| Compound | Symmetry | System | Functional | Remark | Result |
|---|---|---|---|---|---|
| vanadium iron bromide (VFeBr6) | - | sheet, ε_biax = -1.6% in plane | SevenNet-l3i5 (machine-learned potential) | not the ground state | energy relative to the unstrained cell 2.186 meV/atom; mean in-plane stress, positive in tension -0.497 N/m |
| GeSb2Se4 | - | sheet, ε_biax = -2% in plane | LDA | - | energy relative to the unstrained cell 6.345 meV/atom; mean in-plane stress, positive in tension -2.813 N/m |
| rhombohedral Li2GeWO6 | R-3, rhombohedral | (10-10) biaxial strain, ε = +3.6% | PET-OMat-S (machine-learned potential) | - | energy relative to the unstrained cell 26.52 meV/atom; mean in-plane stress, positive in tension 11.41 GPa |
| orthorhombic tridymite (SiO2) | C2221 | +2% biaxial strain in the (001) plane, other dimensions held | MACE-MPA-0 (machine-learned potential) | - | energy relative to the unstrained cell 2.735 meV/atom; mean in-plane stress, positive in tension 1.360 GPa |
| orthorhombic lanthanum indium aluminum antimonide (La2InAl2Sb) | Imm2, orthorhombic | (001) biaxial strain, ε = -2% | PET-OMat-S (machine-learned potential) | - | energy relative to the unstrained cell 5.623 meV/atom; mean in-plane stress, positive in tension -1.750 GPa |
| trigonal diniobium carbide | P-3m1, trigonal | (0001) biaxial strain, ε = -1% | MACE-MPA-0 (machine-learned potential) | - | energy relative to the unstrained cell 4.010 meV/atom; mean in-plane stress, positive in tension -4.663 GPa |
| orthorhombic ordered WSi1.5Ge0.5 | Amm2, orthorhombic | ε_biax = +2.4% in the (001) plane, all other strains zero | PET-MAD-S 1.6 (machine-learned potential) | - | energy relative to the unstrained cell 21.32 meV/atom; mean in-plane stress, positive in tension 9.849 GPa |
| orthorhombic GaIn3Te2Se2 | F222, orthorhombic | +2% uniaxial deformation along [001] | WC | - | energy relative to the unstrained cell 1.496 meV/atom; uniaxial stress, positive in tension 0.819 GPa |